Calculated properties

compound, space group, system, method, remark, result
MgAg2Zn, Fm-3m, -, DFT (r2SCAN), not checked against measurements, share of the projected density of states at the Fermi level (Zn p orbitals) 17 %
Li2RhGa, F-43m, -, DFT (r2SCAN), not checked against measurements, share of the projected density of states at the Fermi level (Li s orbitals) 6 %; share of the projected density of states at the Fermi level (Li p orbitals) 3 %; share of the projected density of states at the Fermi level (Rh s orbitals) 7 %; share of the projected density of states at the Fermi level (Rh p orbitals) 2 %; share of the projected density of states at the Fermi level (Rh d orbitals) 38 %; share of the projected density of states at the Fermi level (Ga s orbitals) 4 %
C54 TiGe2, Fddd, with a the shortest axis and c the longest, DFT (r2SCAN), not checked against measurements, share of the projected density of states at the Fermi level (Ti p orbitals) 1 %; share of the projected density of states at the Fermi level (Ti d orbitals) 70 %; share of the projected density of states at the Fermi level (Ge s orbitals) 3 %; share of the projected density of states at the Fermi level (Ge p orbitals) 25 %; share of the projected density of states at the Fermi level (Ge d orbitals) 2 %
AlB2-type VB2, -, -, DFT (r2SCAN), not checked against measurements, share of the projected density of states at the Fermi level (V d orbitals) 90 %; share of the projected density of states at the Fermi level (B p orbitals) 10 %